Calculated properties

[B3LYP-D4/C-PCM with no outer waters] [Pt(NO3)2(H2O)2](aq), square planar, singlet, ligand bound by 2 O; ligand, in any protonation state: nitrate: interatomic distance from Pt to the ligand's O donor atom = 2.029 angstrom, distance between platinum and the coordinated water oxygen = 2.044 angstrom